Computed values

Formula & Symmetry & Functional & Result \\
\hline
SnCrBa₂O₆ & I4/mmm, No. 139 & r2SCAN+U & distance between the nearest chromium and oxygen atoms 1.92 angstrom; distance between the nearest tin and oxygen atoms 2.05 angstrom; distance between the nearest barium and oxygen atoms 2.83 angstrom \\
RbPbTaO4 & P21/m & r²SCAN & distance between the nearest tantalum and oxygen atoms 1.81 angstrom; distance between the nearest lead and oxygen atoms 2.23 angstrom; distance between the nearest rubidium and oxygen atoms 2.79 angstrom \\
GaNiMgSc & F4̄3m, No. 216 & r²SCAN & distance between the nearest magnesium and nickel atoms 2.76 angstrom; distance between the nearest scandium and gallium atoms 2.76 angstrom; distance between the nearest scandium and nickel atoms 2.76 angstrom \\
Sr₃Ba₁₁ & Immm, No. 71 & r²SCAN & dNN(Ba–Ba) 4.05 angstrom; distance between the nearest barium and strontium atoms 4.29 angstrom \\
Sn₂Ag₂La & P2₁/m, No. 11 & r²SCAN & distance between the nearest silver and tin atoms 2.65 angstrom; distance between the nearest lanthanum and tin atoms 3.47 angstrom \\
Pt₇Ca₂Si₁₂ & P3̄, No. 147 & r²SCAN & distance between the nearest platinum and silicon atoms 2.43 angstrom; distance between the nearest calcium and silicon atoms 3.08 angstrom \\
Mn₂P₅O₁₅ & P2/c, No. 13 & r2SCAN+U & distance between the nearest phosphorus and oxygen atoms 1.48 angstrom; distance between the nearest manganese and oxygen atoms 1.97 angstrom \\
Mn₅Mg₇O₁₂ & P3m1, No. 156 & r2SCAN+U & distance between the nearest magnesium and oxygen atoms 2.11 angstrom; distance between the nearest manganese and oxygen atoms 2.20 angstrom \\